Calculated properties

| crystal | symmetry | case | method | result |
|---|---|---|---|---|
| Lu6UO12 | R-3 | temperature: 300, grain: 20, mass of: U, mass: 183.8 | Boltzmann equation in r2SCAN, with U's mass set to 183.8 | orientation-averaged phonon thermal conductivity at 300 K from the Boltzmann transport equation using r²SCAN and a modified mass for one element 4.82 W/mK; lattice thermal conductivity along the most conductive direction at 300 K (BTE, r2SCAN, atomic mass of one element changed) 5.78 W/mK; smallest principal component of the lattice thermal conductivity tensor at 300 K from the Boltzmann transport equation with r²SCAN and a modified mass for one element 4.33 W/mK; ratio of maximum to minimum directional lattice thermal conductivity at 300 K from the Boltzmann transport equation with r2SCAN and an altered atomic mass for one element 1.33; r2SCAN BTE isotope-pure κ_ph at T = 300 K, averaged over directions, with one element assigned a different mass 4.82 W/mK; average phonon linewidth-to-frequency ratio at 300 K from the r2SCAN Boltzmann transport equation with the mass of one element modified 2.10 % |
| ThTaN3 | Pnma, no. 62 | - | r2SCAN | calculated bandgap energy 1.0 eV |
| CuBSeS | Cc, no. 9 | - | rev-vdW-DF2 | ρ_calc 4.95 g/cc; formation energy ΔE_cp relative to the most competing phases 37 meV per atom |
| Dy2CO(100) slab | I4_1/amd, no. 141 | - | r2SCAN | work function φ 2.7 eV |
| Mg3HgTe4(100) slab | P-43m, no. 215 | - | r2SCAN+rVV10 | surface energy per unit area 0.4 J/m2 |
| PtBe2 | Fddd, no. 70 | - | r2SCAN | cell volume per atom 10 Å³/atom |
| Ca5Ga6O14 | Cmc2_1, no. 36 | - | DD-RSH-CAM with spin-orbit coupling | calculated bandgap energy 6.8 eV |
| Li2HgSiTe4 | I-42m | - | r2SCAN | phononic thermal conductivity κ_ph parallel to the crystallographic a axis at 300 K from the BTE at the r2SCAN level 1.71 W/mK; κ_ph(300 K) parallel to b from the Peierls–Boltzmann equation at the r²SCAN level 1.71 W/mK; lattice thermal conductivity along the c axis at 300 K (BTE, r2SCAN) 1.20 W/mK; thermal-conductivity-weighted median phonon mean free path at 300 K from r2SCAN BTE calculations 34.5 nm; isotopically pure average lattice thermal conductivity at 300 K (r2SCAN, BTE) 1.56 W/mK; relative weight of four-phonon processes in the scattering of heat-conducting phonons at 300 K (r2SCAN Boltzmann transport) 22.2 % |